Computed values

CsAt (cesium astatide) [Pm3̄m] | r²SCAN+D3(BJ)-ATM | static relative permittivity: 6.9
NaCP [Cc] | DFT (r2SCAN) | static relative permittivity: 7.4
In₂GaAl₂As₅ [I4̄m2], at the lattice parameters of In₂GaAl₂P₅ | DFT (PBEsol) (remark: doubtful) | static relative permittivity: 12.9
CuAl₂AsS₂ [I4̄m2] | N12 (remark: doubtful) | static relative permittivity: 9.1
Ag₄TeS₇ [P1] | DFT (PBEsol) (remark: doubtful) | static relative permittivity: 13.5
HgGaAlSe₄ [I4̄] | DFT (r2SCAN) | static relative permittivity: 11.7
RbBaAs [F4̄3m] | DFT (PBEsol) (remark: doubtful) | static relative permittivity: 10.8
MgCdZnTeO₆ [R3] | DFT (r2SCAN) | static relative permittivity: 12.1